Computed values

monoclinic ordered Ca$_2$SiSe$_{3.5}$S$_{0.5}$ in Pm; HSE06 (remark: doubtful: it includes the strain energy of another functional's geometry); Ca$_2$SiS$_4$–Ca$_2$SiSe$_4$ mixing energy (Ama2 endmembers as reference) -6.514 meV per atom